First-principles data

| formula | symmetry | method | result |
|---|---|---|---|
| CdAl2B28 | P1 | r2SCAN shifted to the HSE06 gap | refractive index n (λ → ∞) 3.04; ε_inf 9.26; 589 nm refractive index 3.33; zero-frequency electronic birefringence Δn(0) 0.085; birefringence at 589 nm 0.159; absorption threshold for vertical transitions at α = 1 μm⁻¹ 1.80 eV |
| Ag3RuF7 | Cm | r2SCAN shifted to the HSE06 gap | refractive index n (λ → ∞) 1.91; ε_inf 3.65; 589 nm refractive index 2.01; zero-frequency electronic birefringence Δn(0) 0.083; birefringence at 589 nm 0.132; absorption threshold for vertical transitions at α = 1 μm⁻¹ 2.61 eV |
| BaSm2Sc2O7 | P4_2/mnm | r2SCAN shifted to the HSE06 gap | refractive index n (λ → ∞) 2.00; ε_inf 4.02; 589 nm refractive index 2.04; zero-frequency electronic birefringence Δn(0) 0.006; birefringence at 589 nm 0.006; Abbe value 41 |
| Sr2MgRhO6 | I4/m | r2SCAN shifted to the HSE06 gap | refractive index n (λ → ∞) 2.96; ε_inf 8.76; 589 nm refractive index 2.17; zero-frequency electronic birefringence Δn(0) 0.053; birefringence at 589 nm 0.602; absorption threshold for vertical transitions at α = 1 μm⁻¹ 1.34 eV |